Relaxed structures from a DFT study of interstitial H near the interface of pseudomorphic Al0.5Ga0.5N on GaN(0001)

They can include metastable forms and reference structures, such as a clean host or a free molecule. Learned potentials proposed many of the starting structures, and made any amorphous part.

A periodic cell (Al40Ga120HN160, charge -1), relaxed in r2SCAN:
321
Lattice="12.7344 0 0 0 11.0283 0 0 0 25.6158" pbc="T T T"
N 0.011 1.848 0.73
N 3.191 1.845 0.689
N 6.382 1.847 0.738
N 9.561 1.844 0.688
N 1.6 4.603 0.678
N 4.788 4.598 0.744
N 7.969 4.6 0.692
N 11.155 4.603 0.729
N 0.012 7.357 0.679
N 3.199 7.362 0.722
N 6.385 7.362 0.706
N 9.568 7.36 0.735
N 1.6 10.12 0.742
N 4.792 10.121 0.704
N 7.976 10.119 0.739
N 11.154 10.114 0.687
Ga 4.78 0.929 1.346
Ga 11.149 0.922 1.338
Ga 0.017 3.688 1.347
Ga 3.185 3.681 1.341
Ga 9.558 3.679 1.341
Ga 1.602 6.439 1.331
Ga 4.79 6.444 1.347
Ga 7.97 6.436 1.346
Ga 11.164 6.442 1.349
Ga 0.005 9.191 1.34
Ga 3.2 9.199 1.346
Ga 1.605 0.931 1.354
Ga 7.976 0.93 1.356
Ga 6.384 3.686 1.359
Ga 6.377 9.198 1.351
Ga 9.57 9.2 1.354
N 1.6 0.926 3.309
N 4.779 0.925 3.305
N 7.968 0.925 3.311
N 11.147 0.922 3.299
N 0.009 3.682 3.304
N 3.186 3.68 3.301
N 6.377 3.682 3.313
N 9.556 3.679 3.3
N 1.597 6.437 3.295
N 4.784 6.439 3.306
N 7.966 6.436 3.305
N 11.152 6.438 3.306
N 0.004 9.192 3.3
N 3.192 9.196 3.305
N 6.373 9.195 3.308
N 9.56 9.196 3.31
Ga 0.005 1.843 3.933
Ga 3.189 1.844 3.94
Ga 6.373 1.842 3.938
Ga 9.559 1.842 3.938
Ga 1.598 4.601 3.936
Ga 4.78 4.6 3.933
Ga 7.967 4.599 3.94
Ga 11.149 4.599 3.932
Ga 0.009 7.355 3.936
Ga 3.189 7.356 3.931
Ga 6.374 7.356 3.938
Ga 9.558 7.355 3.935
Ga 1.597 10.112 3.931
Ga 4.781 10.114 3.938
Ga 7.966 10.113 3.938
Ga 11.151 10.114 3.938
N 0.001 1.839 5.89
N 3.185 1.84 5.895
N 6.368 1.839 5.894
N 9.552 1.839 5.893
N 1.593 4.597 5.892
N 4.776 4.596 5.891
N 7.961 4.596 5.895
N 11.143 4.596 5.89
N 0.002 7.353 5.892
N 3.184 7.353 5.89
N 6.369 7.354 5.894
N 9.552 7.353 5.892
N 1.593 10.11 5.889
N 4.777 10.111 5.894
N 7.96 10.111 5.894
N 11.145 10.111 5.893
Ga 1.592 0.919 6.524
Ga 4.777 0.92 6.528
Ga 7.96 0.92 6.528
Ga 11.143 0.921 6.525
Ga 0.001 3.677 6.525
Ga 3.185 3.678 6.526
Ga 6.367 3.677 6.527
Ga 9.552 3.677 6.526
Ga 1.593 6.435 6.526
Ga 4.775 6.434 6.526
Ga 7.96 6.434 6.527
Ga 11.143 6.434 6.525
Ga 0.002 9.191 6.525
Ga 3.184 9.191 6.525
Ga 6.368 9.191 6.527
Ga 9.551 9.191 6.526
N 1.588 0.916 8.48
N 4.772 0.917 8.481
N 7.954 0.918 8.485
N 11.137 0.918 8.479
N 3.18 3.674 8.481
N 6.362 3.674 8.483
N 9.545 3.674 8.479
N 12.73 3.673 8.481
N 1.588 6.431 8.48
N 4.77 6.432 8.482
N 7.953 6.431 8.48
N 11.137 6.431 8.481
N 3.18 9.188 8.482
N 6.363 9.188 8.482
N 9.545 9.189 8.482
N 12.731 9.189 8.479
Ga 3.18 1.835 9.114
Ga 6.361 1.836 9.121
Ga 9.547 1.837 9.117
Ga 12.729 1.833 9.116
Ga 1.588 4.593 9.115
Ga 4.77 4.594 9.119
Ga 7.955 4.594 9.117
Ga 11.135 4.591 9.114
Ga 3.178 7.35 9.119
Ga 6.362 7.351 9.117
Ga 9.543 7.35 9.116
Ga 12.73 7.351 9.114
Ga 1.588 10.106 9.117
Ga 4.772 10.107 9.118
Ga 7.953 10.107 9.119
Ga 11.138 10.108 9.113
N 3.178 1.831 11.065
N 6.355 1.833 11.077
N 9.543 1.835 11.069
N 12.723 1.826 11.069
N 1.585 4.589 11.068
N 4.766 4.591 11.073
N 7.95 4.592 11.07
N 11.127 4.586 11.066
N 3.171 7.346 11.074
N 6.357 7.349 11.07
N 9.534 7.347 11.07
N 12.725 7.349 11.066
N 1.584 10.103 11.071
N 4.768 10.105 11.071
N 7.947 10.105 11.074
N 11.133 10.107 11.064
Ga 1.585 0.913 11.705
Ga 4.765 0.912 11.719
Ga 7.95 0.916 11.708
Ga 11.13 0.912 11.715
Ga 3.177 3.666 11.709
Ga 6.358 3.674 11.71
Ga 9.537 3.67 11.717
Ga 12.721 3.667 11.694
Ga 1.579 6.426 11.713
Ga 4.764 6.43 11.71
Ga 7.944 6.428 11.717
Ga 11.128 6.426 11.694
Ga 3.176 9.184 11.71
Ga 6.356 9.185 11.717
Ga 9.541 9.187 11.704
Ga 12.723 9.189 11.707
N 0.007 3.676 13.637
N 11.147 6.439 13.637
N 1.614 0.927 13.655
N 4.735 0.893 13.681
N 7.978 0.933 13.658
N 11.095 0.893 13.677
N 3.149 3.642 13.666
N 6.384 3.691 13.66
N 9.502 3.652 13.68
N 1.54 6.402 13.676
N 4.788 6.447 13.661
N 7.908 6.409 13.678
N 3.204 9.197 13.66
N 6.326 9.167 13.677
N 9.568 9.203 13.652
N 12.69 9.175 13.663
Al 1.576 4.564 14.231
Al 12.7 7.352 14.23
Al 3.174 1.827 14.268
Ga 6.356 1.836 14.283
Al 9.538 1.833 14.267
Ga 12.723 1.825 14.276
Ga 4.761 4.593 14.285
Al 7.943 4.591 14.269
Ga 11.13 4.588 14.275
Ga 3.164 7.343 14.295
Al 6.349 7.349 14.268
Ga 9.533 7.347 14.275
Ga 1.583 10.099 14.282
Al 4.766 10.101 14.268
Ga 7.948 10.105 14.281
Al 11.128 10.102 14.262
N 1.537 4.508 16.099
N 12.636 7.343 16.099
N 0.015 1.826 16.227
N 3.141 1.801 16.162
N 9.506 1.814 16.159
N 6.386 1.857 16.238
N 4.785 4.613 16.241
N 7.908 4.575 16.162
N 11.156 4.602 16.232
N 6.311 7.337 16.157
N 9.55 7.366 16.225
N 1.613 10.109 16.237
N 4.738 10.081 16.156
N 7.978 10.127 16.237
N 11.092 10.08 16.153
N 3.162 7.344 16.264
Ga 1.488 6.369 16.703
Al 1.587 0.903 16.811
Ga 4.76 0.906 16.815
Al 7.952 0.922 16.806
Ga 11.12 0.898 16.807
Al 12.716 3.65 16.804
Ga 3.156 3.662 16.798
Al 6.353 3.683 16.814
Ga 9.524 3.666 16.81
Al 4.76 6.439 16.835
Ga 7.925 6.429 16.813
Al 11.115 6.428 16.802
Al 3.185 9.185 16.831
Ga 6.35 9.184 16.818
Al 9.541 9.185 16.802
Ga 12.714 9.169 16.795
N 1.013 6.081 18.518
N 1.621 0.916 18.706
N 7.989 0.948 18.7
N 12.688 3.565 18.696
N 6.388 3.714 18.705
N 11.049 6.446 18.694
N 4.912 6.466 18.706
N 9.574 9.207 18.697
N 3.299 9.331 18.698
N 4.767 0.947 18.773
N 11.081 0.858 18.765
N 9.493 3.645 18.767
N 3.127 3.659 18.759
N 7.921 6.415 18.77
N 12.698 9.145 18.757
N 6.355 9.191 18.781
H 1.898 6.612 18.946
Al 3.176 1.833 19.334
Al 9.542 1.829 19.337
Ga 12.714 1.766 19.346
Ga 6.383 1.875 19.343
Al 1.49 4.474 19.311
Ga 4.76 4.638 19.346
Al 7.942 4.601 19.339
Ga 11.131 4.586 19.32
Al 12.606 7.316 19.311
Ga 1.627 10.074 19.344
Ga 7.976 10.129 19.345
Al 11.132 10.082 19.334
Al 6.4 7.364 19.355
Ga 9.509 7.361 19.351
Al 4.815 10.169 19.355
Ga 3.328 7.464 19.456
N 3.156 1.829 21.232
N 9.526 1.82 21.233
N 1.557 4.58 21.207
N 7.933 4.586 21.237
N 12.711 7.327 21.207
N 11.121 10.084 21.23
N 0.035 1.847 21.311
N 6.417 1.876 21.309
N 4.817 4.632 21.314
N 11.178 4.614 21.293
N 6.373 7.348 21.253
N 9.595 7.38 21.316
N 1.645 10.128 21.313
N 4.774 10.127 21.251
N 8.009 10.14 21.311
N 3.327 7.437 21.476
Ga 1.644 6.462 21.811
Al 1.606 0.925 21.871
Ga 4.784 0.944 21.879
Al 7.975 0.932 21.875
Ga 11.141 0.909 21.872
Al 0.008 3.682 21.863
Ga 3.179 3.69 21.859
Al 6.381 3.693 21.875
Ga 9.55 3.675 21.865
Al 4.837 6.45 21.925
Ga 7.975 6.436 21.886
Al 11.163 6.435 21.866
Ga 0.013 9.179 21.858
Al 3.23 9.24 21.925
Ga 6.376 9.199 21.886
Al 9.569 9.198 21.878
N 4.758 0.92 23.841
N 8.009 0.948 23.772
N 11.119 0.903 23.834
N 1.639 0.953 23.769
N 0.047 3.705 23.76
N 3.161 3.668 23.826
N 6.42 3.705 23.773
N 9.529 3.662 23.83
N 1.577 6.423 23.805
N 4.856 6.449 23.815
N 7.948 6.42 23.846
N 11.196 6.46 23.763
N 6.349 9.182 23.849
N 9.602 9.219 23.773
N 12.715 9.176 23.826
N 3.237 9.255 23.814
Al 9.561 1.843 24.404
Ga 0.016 1.851 24.389
Al 3.191 1.85 24.403
Ga 6.389 1.854 24.4
Al 1.602 4.611 24.388
Ga 4.796 4.598 24.407
Al 7.971 4.601 24.408
Ga 11.161 4.605 24.39
Al 0.021 7.354 24.39
Ga 3.211 7.369 24.367
Al 6.392 7.361 24.426
Ga 9.578 7.362 24.397
Ga 1.604 10.129 24.405
Al 4.795 10.131 24.424
Ga 7.981 10.122 24.402
Al 11.156 10.111 24.403

A periodic cell (Al40Ga120HN160, net moment 1 μB), relaxed in r2SCAN:
321
Lattice="12.7344 0 0 0 11.0283 0 0 0 25.6158" pbc="T T T"
N 0.004 1.841 0.73
N 3.184 1.839 0.685
N 6.372 1.841 0.73
N 9.551 1.84 0.683
N 1.592 4.596 0.684
N 4.78 4.598 0.729
N 7.96 4.597 0.684
N 11.146 4.599 0.73
N 0 7.354 0.684
N 3.188 7.356 0.729
N 6.368 7.354 0.684
N 9.555 7.356 0.728
N 1.595 10.113 0.73
N 4.777 10.111 0.684
N 7.963 10.113 0.728
N 11.143 10.111 0.683
Ga 4.773 0.918 1.341
Ga 11.139 0.918 1.339
Ga 3.181 3.676 1.339
Ga 9.548 3.675 1.34
Ga 1.589 6.433 1.339
Ga 7.956 6.433 1.34
Ga 6.365 9.19 1.34
Ga 12.731 9.19 1.34
Ga 1.599 0.925 1.353
Ga 7.967 0.924 1.352
Ga 0.007 3.682 1.352
Ga 6.375 3.682 1.352
Ga 4.783 6.439 1.351
Ga 11.15 6.439 1.352
Ga 3.191 9.196 1.351
Ga 9.558 9.196 1.351
N 1.596 0.923 3.306
N 4.776 0.921 3.299
N 7.963 0.923 3.306
N 11.143 0.92 3.298
N 0.004 3.68 3.306
N 3.184 3.678 3.298
N 6.371 3.68 3.306
N 9.551 3.677 3.298
N 1.592 6.435 3.298
N 4.779 6.437 3.305
N 7.959 6.435 3.298
N 11.146 6.437 3.306
N 0 9.192 3.298
N 3.188 9.194 3.306
N 6.368 9.192 3.298
N 9.555 9.194 3.305
Ga 0.001 1.84 3.934
Ga 3.187 1.841 3.937
Ga 6.369 1.84 3.934
Ga 9.554 1.841 3.937
Ga 1.595 4.598 3.937
Ga 4.777 4.597 3.933
Ga 7.962 4.598 3.937
Ga 11.144 4.597 3.934
Ga 0.003 7.355 3.937
Ga 3.185 7.354 3.933
Ga 6.37 7.355 3.937
Ga 9.552 7.354 3.934
Ga 1.593 10.111 3.934
Ga 4.779 10.112 3.937
Ga 7.96 10.111 3.934
Ga 11.146 10.112 3.937
N 0.002 1.84 5.891
N 3.186 1.841 5.893
N 6.369 1.84 5.891
N 9.553 1.841 5.893
N 1.594 4.598 5.893
N 4.777 4.597 5.891
N 7.962 4.598 5.893
N 11.144 4.597 5.891
N 0.002 7.355 5.893
N 3.185 7.354 5.891
N 6.37 7.355 5.893
N 9.553 7.355 5.891
N 1.594 10.112 5.891
N 4.778 10.112 5.893
N 7.961 10.112 5.891
N 11.145 10.112 5.893
Ga 1.593 0.921 6.526
Ga 4.778 0.922 6.526
Ga 7.961 0.921 6.526
Ga 11.145 0.922 6.526
Ga 0.002 3.678 6.526
Ga 3.186 3.679 6.526
Ga 6.369 3.678 6.526
Ga 9.553 3.679 6.526
Ga 1.594 6.436 6.526
Ga 4.777 6.435 6.525
Ga 7.961 6.436 6.526
Ga 11.144 6.435 6.526
Ga 0.002 9.193 6.526
Ga 3.185 9.192 6.525
Ga 6.37 9.193 6.526
Ga 9.552 9.193 6.526
N 1.593 0.921 8.483
N 4.777 0.922 8.481
N 7.961 0.921 8.484
N 11.144 0.922 8.482
N 0.001 3.678 8.484
N 3.185 3.679 8.482
N 6.369 3.678 8.484
N 9.553 3.678 8.481
N 1.594 6.436 8.481
N 4.777 6.435 8.484
N 7.961 6.436 8.481
N 11.144 6.435 8.484
N 0.002 9.193 8.481
N 3.185 9.192 8.483
N 6.369 9.193 8.481
N 9.552 9.193 8.484
Ga 0.001 1.84 9.117
Ga 3.187 1.841 9.115
Ga 6.368 1.84 9.117
Ga 9.554 1.841 9.116
Ga 1.595 4.598 9.115
Ga 4.776 4.597 9.117
Ga 7.962 4.598 9.115
Ga 11.143 4.597 9.117
Ga 0.003 7.355 9.115
Ga 3.184 7.354 9.117
Ga 6.37 7.355 9.115
Ga 9.552 7.354 9.117
Ga 1.592 10.111 9.117
Ga 4.778 10.112 9.114
Ga 7.96 10.111 9.118
Ga 11.145 10.112 9.115
N -0.001 1.839 11.075
N 3.188 1.841 11.07
N 6.367 1.839 11.075
N 9.555 1.842 11.071
N 1.596 4.598 11.07
N 4.775 4.596 11.075
N 7.963 4.598 11.07
N 11.142 4.596 11.075
N 0.003 7.356 11.07
N 3.183 7.353 11.075
N 6.372 7.356 11.07
N 9.55 7.354 11.075
N 1.591 10.11 11.075
N 4.779 10.113 11.069
N 7.959 10.111 11.076
N 11.146 10.113 11.07
Ga 1.594 0.922 11.702
Ga 4.776 0.92 11.713
Ga 7.962 0.922 11.704
Ga 11.142 0.92 11.714
Ga 0.003 3.679 11.703
Ga 3.183 3.677 11.712
Ga 6.371 3.679 11.703
Ga 9.551 3.677 11.714
Ga 1.591 6.435 11.712
Ga 4.779 6.436 11.702
Ga 7.959 6.434 11.713
Ga 11.145 6.436 11.702
Ga -0.001 9.192 11.713
Ga 3.187 9.194 11.702
Ga 6.367 9.192 11.713
Ga 9.554 9.194 11.704
N 1.624 0.939 13.655
N 4.747 0.903 13.679
N 7.993 0.94 13.657
N 11.113 0.904 13.681
N 0.033 3.696 13.655
N 3.155 3.659 13.678
N 6.402 3.696 13.656
N 9.522 3.661 13.681
N 1.562 6.418 13.678
N 7.931 6.417 13.679
N 4.81 6.454 13.654
N 11.175 6.453 13.655
N 3.217 9.212 13.655
N 6.339 9.176 13.679
N 9.584 9.211 13.657
N 12.704 9.176 13.678
Ga 0.004 1.842 14.275
Al 3.186 1.838 14.258
Ga 6.371 1.841 14.274
Al 9.553 1.841 14.263
Al 1.593 4.597 14.258
Ga 4.78 4.598 14.27
Al 7.962 4.598 14.262
Ga 11.146 4.598 14.275
Al 0 7.356 14.258
Ga 3.187 7.356 14.27
Al 6.372 7.356 14.258
Ga 9.554 7.356 14.274
Ga 1.595 10.112 14.274
Al 4.778 10.111 14.261
Ga 7.962 10.113 14.274
Al 11.145 10.113 14.262
N 3.153 1.814 16.151
N 9.52 1.823 16.158
N 0.033 1.859 16.234
N 6.399 1.858 16.233
N 1.561 4.578 16.152
N 4.808 4.614 16.228
N 7.928 4.579 16.158
N 11.176 4.615 16.234
N 6.341 7.338 16.151
N 12.698 7.339 16.151
N 3.216 7.372 16.227
N 9.582 7.373 16.233
N 1.623 10.127 16.233
N 4.745 10.091 16.157
N 7.991 10.13 16.233
N 11.111 10.095 16.158
Al 1.598 0.922 16.798
Ga 4.77 0.915 16.802
Al 7.966 0.925 16.799
Ga 11.137 0.918 16.804
Al 0.009 3.683 16.801
Ga 3.178 3.668 16.788
Al 6.373 3.682 16.798
Ga 9.546 3.675 16.804
Ga 1.582 6.434 16.788
Al 4.786 6.44 16.787
Ga 7.953 6.432 16.802
Al 11.148 6.439 16.798
Al 3.19 9.193 16.798
Ga 6.362 9.188 16.802
Al 9.557 9.197 16.798
Ga 12.727 9.188 16.802
N 1.627 0.936 18.693
N 7.997 0.944 18.693
N 3.154 3.63 18.738
N 0.044 3.703 18.696
N 6.404 3.7 18.694
N 1.536 6.432 18.738
N 4.833 6.467 18.673
N 11.175 6.457 18.692
N 3.221 9.21 18.694
N 9.588 9.215 18.693
N 4.748 0.897 18.762
N 11.113 0.906 18.764
N 9.522 3.661 18.764
N 7.932 6.417 18.763
N 6.341 9.176 18.763
N 12.7 9.178 18.762
Ga 0.012 1.848 19.333
Al 3.182 1.826 19.33
Ga 6.376 1.845 19.333
Al 9.549 1.84 19.333
Al 1.605 4.604 19.333
Ga 4.779 4.604 19.329
Al 7.957 4.596 19.332
Ga 11.156 4.603 19.333
Ga 3.192 7.351 19.329
Al 6.371 7.355 19.33
Ga 9.559 7.36 19.334
Al 12.722 7.358 19.33
Ga 1.6 10.112 19.334
Al 4.774 10.105 19.333
Ga 7.97 10.119 19.333
Al 11.139 10.113 19.332
H 3.162 5.503 20.134
N 3.15 1.819 21.224
N 9.517 1.82 21.226
N 1.544 4.569 21.245
N 7.929 4.577 21.226
N 6.334 7.334 21.225
N 12.699 7.335 21.224
N 4.744 10.094 21.226
N 11.108 10.091 21.225
N 0.031 1.857 21.296
N 6.404 1.856 21.296
N 4.824 4.606 21.314
N 11.173 4.616 21.296
N 3.216 7.391 21.314
N 9.584 7.373 21.296
N 1.623 10.133 21.296
N 7.993 10.129 21.296
Al 1.596 0.926 21.867
Ga 4.771 0.918 21.866
Al 7.967 0.922 21.866
Ga 11.134 0.914 21.865
Ga 3.178 3.666 21.876
Al 6.386 3.674 21.872
Ga 9.544 3.673 21.866
Al 12.727 3.674 21.873
Ga 1.579 6.436 21.876
Al 4.786 6.441 21.874
Ga 7.952 6.43 21.865
Al 11.148 6.438 21.867
Al 3.19 9.21 21.873
Ga 6.361 9.188 21.865
Al 9.557 9.194 21.866
Ga 12.727 9.189 21.865
N 1.63 0.944 23.762
N 4.744 0.903 23.825
N 7.998 0.942 23.762
N 11.11 0.901 23.825
N 0.035 3.698 23.766
N 3.152 3.658 23.831
N 6.409 3.697 23.766
N 9.519 3.659 23.825
N 1.558 6.417 23.831
N 7.927 6.416 23.825
N 4.814 6.457 23.766
N 11.181 6.457 23.762
N 3.222 9.219 23.767
N 6.335 9.173 23.825
N 9.589 9.213 23.761
N 12.702 9.173 23.825
Ga 0.006 1.842 24.395
Al 3.183 1.837 24.403
Ga 6.376 1.842 24.395
Al 9.55 1.839 24.401
Al 1.589 4.595 24.402
Ga 4.785 4.6 24.393
Al 7.96 4.596 24.402
Ga 11.148 4.601 24.395
Ga 3.191 7.36 24.393
Al 6.368 7.354 24.402
Ga 9.558 7.358 24.392
Al 12.732 7.354 24.403
Ga 1.597 10.116 24.395
Al 4.776 10.112 24.402
Ga 7.967 10.114 24.392
Al 11.141 10.11 24.4

A periodic cell (Al40Ga120HN160, charge +1), relaxed in r2SCAN:
321
Lattice="12.7344 0 0 0 11.0283 0 0 0 25.6158" pbc="T T T"
N 0.012 1.849 0.72
N 3.191 1.838 0.692
N 6.377 1.844 0.725
N 9.558 1.844 0.675
N 1.602 4.602 0.681
N 4.786 4.601 0.733
N 7.967 4.599 0.677
N 11.157 4.602 0.72
N 0.002 7.36 0.692
N 3.193 7.359 0.734
N 6.372 7.355 0.68
N 9.559 7.36 0.724
N 1.6 10.115 0.727
N 4.78 10.112 0.681
N 7.967 10.116 0.723
N 11.148 10.117 0.678
Ga 4.782 0.918 1.349
Ga 11.144 0.925 1.34
Ga 9.555 3.679 1.339
Ga 7.961 6.435 1.342
Ga -0.001 9.198 1.349
Ga 6.37 9.192 1.343
Ga 1.602 0.926 1.36
Ga 7.974 0.928 1.352
Ga 0.014 3.686 1.357
Ga 3.188 3.677 1.35
Ga 6.385 3.682 1.358
Ga 1.592 6.438 1.351
Ga 4.791 6.442 1.362
Ga 11.15 6.441 1.359
Ga 3.196 9.202 1.361
Ga 9.563 9.2 1.353
N 1.599 0.925 3.307
N 4.781 0.922 3.3
N 7.968 0.925 3.302
N 11.148 0.924 3.294
N 0.009 3.683 3.304
N 3.188 3.68 3.3
N 6.377 3.682 3.305
N 9.557 3.681 3.294
N 1.596 6.437 3.3
N 4.783 6.439 3.308
N 7.963 6.437 3.296
N 11.149 6.439 3.306
N 0.004 9.196 3.3
N 3.191 9.197 3.308
N 6.372 9.194 3.296
N 9.559 9.197 3.303
Ga 0.005 1.843 3.939
Ga 3.191 1.842 3.942
Ga 6.374 1.842 3.938
Ga 9.558 1.844 3.938
Ga 1.599 4.601 3.944
Ga 4.782 4.599 3.939
Ga 7.968 4.601 3.94
Ga 11.148 4.599 3.938
Ga 0.006 7.358 3.942
Ga 3.189 7.357 3.94
Ga 6.375 7.358 3.941
Ga 9.555 7.357 3.937
Ga 1.597 10.114 3.941
Ga 4.784 10.114 3.943
Ga 7.965 10.114 3.936
Ga 11.148 10.116 3.94
N 0.005 1.843 5.892
N 3.189 1.842 5.894
N 6.372 1.842 5.892
N 9.556 1.843 5.891
N 1.597 4.599 5.895
N 4.78 4.599 5.893
N 7.965 4.599 5.893
N 11.148 4.599 5.891
N 0.005 7.357 5.894
N 3.188 7.356 5.893
N 6.373 7.356 5.894
N 9.555 7.356 5.891
N 1.597 10.114 5.894
N 4.781 10.113 5.895
N 7.964 10.114 5.89
N 11.148 10.114 5.893
Ga 1.596 0.923 6.529
Ga 4.781 0.923 6.528
Ga 7.964 0.923 6.527
Ga 11.147 0.924 6.528
Ga 0.004 3.68 6.529
Ga 3.189 3.68 6.529
Ga 6.372 3.68 6.528
Ga 9.556 3.68 6.528
Ga 1.597 6.438 6.529
Ga 4.78 6.437 6.529
Ga 7.964 6.437 6.528
Ga 11.146 6.437 6.528
Ga 0.004 9.195 6.528
Ga 3.188 9.194 6.529
Ga 6.373 9.195 6.528
Ga 9.555 9.194 6.527
N 1.595 0.923 8.486
N 4.779 0.923 8.483
N 7.962 0.922 8.484
N 11.146 0.923 8.482
N 0.003 3.68 8.486
N 3.187 3.68 8.483
N 6.37 3.679 8.485
N 9.554 3.68 8.482
N 1.595 6.437 8.483
N 4.778 6.436 8.485
N 7.962 6.437 8.482
N 11.145 6.436 8.485
N 0.003 9.194 8.482
N 3.187 9.193 8.486
N 6.371 9.194 8.482
N 9.554 9.194 8.484
Ga 0.002 1.841 9.117
Ga 3.188 1.842 9.115
Ga 6.37 1.841 9.117
Ga 9.555 1.842 9.114
Ga 1.596 4.599 9.116
Ga 4.778 4.598 9.118
Ga 7.963 4.599 9.114
Ga 11.144 4.598 9.117
Ga 0.004 7.356 9.115
Ga 3.186 7.355 9.118
Ga 6.372 7.356 9.114
Ga 9.553 7.355 9.116
Ga 1.594 10.112 9.117
Ga 4.78 10.113 9.115
Ga 7.961 10.112 9.117
Ga 11.146 10.113 9.114
N -0.001 1.839 11.077
N 3.188 1.842 11.072
N 6.367 1.839 11.076
N 9.555 1.842 11.07
N 1.596 4.599 11.073
N 4.775 4.596 11.077
N 7.963 4.599 11.07
N 11.142 4.596 11.077
N 0.004 7.356 11.072
N 3.183 7.353 11.078
N 6.371 7.356 11.071
N 9.55 7.354 11.075
N 1.592 10.11 11.076
N 4.78 10.113 11.071
N 7.958 10.11 11.076
N 11.146 10.113 11.07
Ga 1.595 0.922 11.698
Ga 4.776 0.92 11.71
Ga 7.962 0.922 11.7
Ga 11.141 0.92 11.709
Ga 0.003 3.679 11.7
Ga 3.184 3.677 11.711
Ga 6.371 3.679 11.699
Ga 9.55 3.677 11.709
Ga 1.592 6.434 11.711
Ga 4.779 6.437 11.699
Ga 7.959 6.435 11.71
Ga 11.145 6.437 11.698
Ga 0 9.192 11.709
Ga 3.187 9.194 11.699
Ga 6.367 9.191 11.71
Ga 9.553 9.194 11.699
N 1.625 0.938 13.654
N 4.747 0.902 13.679
N 7.992 0.939 13.656
N 11.111 0.903 13.678
N 0.032 3.696 13.659
N 3.154 3.66 13.683
N 6.4 3.696 13.656
N 9.519 3.66 13.678
N 1.561 6.417 13.683
N 7.928 6.417 13.68
N 4.809 6.453 13.656
N 11.174 6.455 13.654
N 3.217 9.21 13.656
N 6.338 9.173 13.68
N 9.583 9.211 13.655
N 12.704 9.175 13.679
Ga 0.002 1.837 14.261
Al 3.186 1.837 14.252
Ga 6.37 1.84 14.266
Al 9.551 1.84 14.255
Al 1.593 4.596 14.256
Ga 4.78 4.598 14.264
Al 7.96 4.598 14.255
Ga 11.141 4.599 14.261
Ga 3.188 7.356 14.264
Al 6.369 7.354 14.256
Ga 9.551 7.356 14.266
Al 12.733 7.356 14.252
Ga 1.594 10.111 14.265
Al 4.778 10.111 14.255
Ga 7.961 10.112 14.267
Al 11.143 10.111 14.254
N 3.153 1.815 16.152
N 9.518 1.821 16.154
N 0.029 1.851 16.224
N 6.399 1.857 16.23
N 1.557 4.576 16.163
N 4.808 4.614 16.23
N 7.926 4.578 16.155
N 11.167 4.616 16.225
N 6.333 7.333 16.156
N 12.698 7.338 16.152
N 3.215 7.372 16.23
N 9.578 7.372 16.229
N 1.622 10.126 16.229
N 4.744 10.09 16.155
N 7.989 10.128 16.23
N 11.108 10.092 16.154
Al 1.597 0.92 16.784
Ga 4.773 0.913 16.79
Al 7.964 0.922 16.789
Ga 11.133 0.915 16.789
Ga 3.186 3.665 16.773
Al 6.374 3.679 16.788
Ga 9.54 3.673 16.79
Al 12.724 3.672 16.765
Ga 1.582 6.441 16.773
Al 4.78 6.437 16.789
Ga 7.951 6.431 16.793
Al 11.143 6.439 16.784
Al 3.189 9.196 16.787
Ga 6.362 9.186 16.793
Al 9.554 9.195 16.789
Ga 12.725 9.191 16.789
N 1.629 0.939 18.685
N 7.997 0.941 18.688
N 0.012 3.685 18.669
N 3.149 3.652 18.748
N 6.402 3.697 18.69
N 1.552 6.415 18.748
N 4.805 6.451 18.693
N 11.175 6.457 18.685
N 3.218 9.21 18.688
N 9.586 9.213 18.687
N 4.748 0.898 18.756
N 11.112 0.903 18.755
N 9.518 3.661 18.756
N 7.925 6.417 18.758
N 6.337 9.169 18.757
N 12.702 9.176 18.755
Al 1.559 4.576 19.184
Ga 0.007 1.833 19.313
Al 3.185 1.827 19.311
Ga 6.379 1.84 19.323
Al 9.548 1.839 19.321
Ga 4.787 4.594 19.312
Al 7.956 4.597 19.321
Ga 11.14 4.607 19.313
Al 6.363 7.35 19.324
Ga 3.187 7.361 19.311
Ga 9.553 7.362 19.322
Al 12.722 7.358 19.31
Ga 1.598 10.113 19.32
Al 4.777 10.104 19.319
Ga 7.967 10.115 19.323
Al 11.136 10.112 19.319
H 2.507 5.136 20.975
N 3.166 1.78 21.212
N 9.525 1.829 21.216
N 1.637 4.619 21.159
N 7.936 4.581 21.217
N 6.326 7.326 21.22
N 12.672 7.365 21.212
N 4.749 10.076 21.214
N 11.105 10.111 21.215
N 0.059 1.883 21.281
N 6.405 1.858 21.289
N 4.796 4.604 21.292
N 11.208 4.627 21.281
N 3.198 7.36 21.292
N 9.58 7.379 21.287
N 1.625 10.126 21.288
N 7.992 10.132 21.288
Al 1.603 0.913 21.865
Ga 4.798 0.883 21.864
Al 7.974 0.926 21.86
Ga 11.139 0.933 21.858
Ga 3.298 3.534 21.941
Al 0.002 3.681 21.865
Al 6.395 3.679 21.861
Ga 9.554 3.678 21.858
Al 4.785 6.438 21.875
Ga 7.952 6.434 21.861
Al 11.134 6.449 21.864
Ga 1.521 6.606 21.944
Al 3.197 9.204 21.862
Ga 6.37 9.18 21.862
Al 9.556 9.203 21.861
Ga 12.709 9.225 21.864
N 0.065 3.715 23.736
N 1.639 0.943 23.756
N 4.75 0.9 23.819
N 8.006 0.947 23.753
N 11.123 0.913 23.813
N 3.163 3.649 23.843
N 6.413 3.702 23.753
N 9.533 3.666 23.813
N 1.555 6.43 23.844
N 7.931 6.419 23.817
N 4.815 6.456 23.762
N 11.185 6.464 23.755
N 3.226 9.214 23.754
N 6.34 9.173 23.818
N 9.595 9.22 23.754
N 12.704 9.178 23.82
Ga 0.019 1.848 24.392
Al 3.191 1.818 24.426
Ga 6.385 1.844 24.395
Al 9.558 1.845 24.398
Al 1.602 4.601 24.412
Ga 4.806 4.607 24.412
Al 7.969 4.6 24.399
Ga 11.158 4.61 24.391
Ga 3.208 7.369 24.413
Al 6.375 7.356 24.403
Ga 9.557 7.366 24.394
Al 12.717 7.368 24.427
Ga 1.603 10.115 24.398
Al 4.783 10.108 24.404
Ga 7.971 10.12 24.392
Al 11.143 10.12 24.401
